DFT results

CrNbSe$_{4}$ in Pmn2$_{1}$, two-dimensional structure, 2 layers thick
functional: DFT-HSE06
highest spin magnetic moment among all atomic sites: 3.065 Bohr magnetons

FeSbO4 in Cmmm
functional: rVV10
highest spin magnetic moment among all atomic sites: 2.649 Bohr magnetons